Al1 As1 Ga1 N1 [P-4m2, #115]
functional: DFT (PBEsol)
remark: without LO-TO splitting
highest phonon wavenumber at q = 0 (without LO–TO splitting): 530 1/cm

P3 Y2 Zr1 [I4/mmm, #139]
functional: DFT (PBEsol)
remark: without LO-TO splitting
highest phonon wavenumber at q = 0 (without LO–TO splitting): 337 1/cm

V6MoW3 [Amm2], on the lattice of Nb6MoW3
functional: HISS
N(E) within ~0.2 eV of E$_F$: 0.896 states/eV per atom

Cd4 Hg2 S3 Se3 [Cm, #8]
functional: DFT (r2SCAN)
formation energy: -0.60 eV atom⁻¹